DFT results

Within optB88-vdW//rev-vdW-DF2, HCl(ads) on Cl-precovered Rh(111) with an Cl areal density of 4.0 × 10^14 cm⁻² (1.01 nm² surface supercell) (remark: the same calculation in rev-vdW-DF2 missed its lab check on clean surfaces; an adsorbed state may be short-lived) is found to have an adsorption energy (negative values indicate binding) of -0.33 eV and a ΔE_ads relative to the clean surface (positive = weaker adsorption) of 0.01 eV. Mo(NtBu)2(NMe2)2 adsorbed on TiN(111), with a full layer of NH in the places of the next N (adsorbed as the whole molecule, 0.68 per square nanometre) was studied in rev-vdW-DF2 (remark: not checked against measurements; an idealized termination), where its E_ads (negative for stable adsorption) equals -0.79 eV. GaCl₃ on pristine hexagonal wurtzite ZnO(10-10) (adsorbed as the whole molecule, 0.75 per square nanometre) was studied in RPBE-D3//r2SCAN+rVV10 (remark: not checked against measurements; counts from the monomer, though the vapour can be largely dimers), where its E_ads (negative for stable adsorption) equals -2.72 eV. B₂H₆ adsorbed on Ir(111)-(2×2)-O with 0.25 ML O in fcc hollows (adsorbed as the whole molecule, 0.98 per square nanometre) was studied in r2SCAN+rVV10 (remark: not checked against measurements; at best metastable, as a reacted form is lower in r2SCAN+rVV10), where its E_ads (negative for stable adsorption) equals -0.35 eV. Within RPBE-D3//r2SCAN+rVV10, benzotriazole adsorbed on bare Si(100), with buckled dimers (p(2×2)) (adsorbed as the whole molecule, 0.85 per square nanometre) (remark: the same calculation in r2SCAN+rVV10 missed its lab check) is found to have an E_ads (negative for stable adsorption) of -1.47 eV. Within optB88-vdW//rev-vdW-DF2, AlF₃ adsorbed on Al-terminated γ-TiAl(110) (remark: the same calculation in rev-vdW-DF2 missed its lab check) is found to have an adsorption energy (negative values indicate binding) of -2.21 eV and an energy of formation from Al(s), HF(g) and H₂(g) of -6.27 eV. SiO adsorbed on Si-terminated tetragonal MoSi2(112) was studied in RPBE//rev-vdW-DF2 (remark: the same calculation in rev-vdW-DF2 missed its lab check; the surface itself rearranges), where its adsorption energy (negative values indicate binding) equals -1.97 eV and its formation energy referenced to gas-phase H₂O, SiH₄ and H₂ equals -0.62 eV. Within RPBE-D3//r2SCAN+rVV10, SiH₄ adsorbed on α-Al₂O₃(0001) fluorinated to 5.1 terminal (μ1) F and 5.1 bridging F per nm² (adsorbed as the whole molecule, 0.73 per square nanometre) (remark: not checked against measurements) is found to have an E_ads (negative for stable adsorption) of -0.25 eV. Within HSE06-D3//r2SCAN+rVV10, HNMe2 adsorbed on β-Si3N4(0001) with 6.0 F and 6.0 NH per nm² (adsorbed as the whole molecule, 0.67 per square nanometre) (remark: not checked against measurements) is found to have an E_ads (negative for stable adsorption) of -0.55 eV. Within optB88-vdW//rev-vdW-DF2, Al(N(CH3)2)2(MeCp) adsorbed on Al/Sc-terminated Al3Sc(111) (remark: the same calculation in rev-vdW-DF2 missed its lab check) is found to have an adsorption energy (negative values indicate binding) of -2.30 eV and an E_f (vs. Al(s), CH₄(g), NH₃(g), H₂(g)) of 7.10 eV. Within optB88-vdW//rev-vdW-DF2, CH₃CHCHC(CH₃)O on the Co/Si-terminated (110) surface of CoSi₂ (remark: the same calculation in rev-vdW-DF2 missed its lab check) is found to have an adsorption energy (negative values indicate binding) of -2.19 eV and a formation energy referenced to gas-phase CH₄, H₂O and H₂ of 3.12 eV. Co(iPr-amd)2 adsorbed on Co(0001) (iPr-amd: N,N'-diisopropylacetamidinate) was studied in RPBE//rev-vdW-DF2 (remark: the same calculation in rev-vdW-DF2 missed its lab check; may be bound too weakly, as this method favours another spin), where its adsorption energy (negative values indicate binding) equals 1.28 eV and its E_f (vs. Co(s), CH₄(g), NH₃(g), H₂(g)) equals 19.72 eV. EtOH adsorbed on bare monoclinic HfO2(-111) (adsorbed as the whole molecule, 0.76 per square nanometre) was studied in ωB97M-V//r2SCAN+rVV10, where its E_ads (negative for stable adsorption) equals -1.61 eV. hexafluorobutadiene adsorbed on a free monolayer of WSe2 (adsorbed as the whole molecule, 0.66 per square nanometre) was studied in HSE06-D3//r2SCAN+rVV10 (remark: not checked against measurements), where its E_ads (negative for stable adsorption) equals -0.48 eV. Within HSE06-D3//r2SCAN+rVV10, SiH2(NHtBu)2 adsorbed on α-cristobalite SiO2(101) with 4.9 Si-CH3 per nm² (adsorbed as the whole molecule, 0.61 per square nanometre) (remark: not checked against measurements) is found to have an E_ads (negative for stable adsorption) of -0.61 eV. Within r2SCAN+rVV10 in VASP, HCl on clean NiAl(110) (adsorbed as the whole molecule, 1.08 per square nanometre) (remark: this method missed its lab check) is found to have an E_ads (negative for stable adsorption) of -0.24 eV.